DFT results

| Formula | Symmetry | System | Theory | Result |
|---|---|---|---|---|
| tetragonal V$_{3}$W$_{5}$ | P4/mmm | - | optB88-vdW | average DOS within approximately ±0.4 eV of the Fermi level 0.593 states/eV per atom |
| NbMo$_{3}$S$_{8}$ | - | neutral molybdenum-site vacancy (site 3 of 3) in a sheet, supercell of 36 atoms | HSE06 | average DOS within approximately ±0.4 eV of the Fermi level 0.278 states/eV per atom |
| Mg2CoAl3 | P63/mmc | neutral Mg vacancy, 36-atom cell | LDA | average DOS within approximately ±0.4 eV of the Fermi level 0.532 states/eV per atom |
| rhombohedral Hf$_{2}$InN | R$\bar{3}$m | substitutional phosphorus on the nitrogen site, site fraction 1/7 | LDA | average DOS within approximately ±0.4 eV of the Fermi level 0.379 states/eV per atom |
| Cr3Si-type Ti$_{3}$Pt | - | substitutional bismuth on the titanium site, site fraction 1/24 | HSE06 | average DOS within approximately ±0.4 eV of the Fermi level 0.772 states/eV per atom |
| Nb3Mo3CoAl | R3 | Au substituting for Co, 1 in 4 | rev-vdW-DF2 | average DOS within approximately ±0.4 eV of the Fermi level 1.084 states/eV per atom; spin polarization P close to the Fermi level -0.31 %; total spin moment per cell 5.145 μB; highest spin magnetic moment among all atomic sites 0.978 μB |
| rhombohedral Zn$_{3}$Al$_{5}$ | R$\bar{3}$m | - | PBEsol | average DOS within approximately ±0.4 eV of the Fermi level 0.362 states/eV per atom; ω$_{max}$(Γ) of the simulation cell 361.5 cm⁻¹ |
| Hf5Si3 | P63/mcm | Bi substituting for Si, 1 in 12 | mBEEF | average DOS within approximately ±0.4 eV of the Fermi level 0.488 states/eV per atom |